Computed values

MnW4V5 [P4/mmm] was studied in DFT-r2SCAN, where its interband ε2 (3 eV) equals 21 and its interband ε2 (5 eV) equals 19.
Within r2SCAN+rVV10, ZrHg2Tl2I6 [C2/m] is found to have a mean Bader charge (Tl) of 0.61 e, a mean Bader charge (Hg) of -0.01 e, a mean Bader charge (Zr) of 2.00 e and a mean Bader charge (I) of -0.53 e.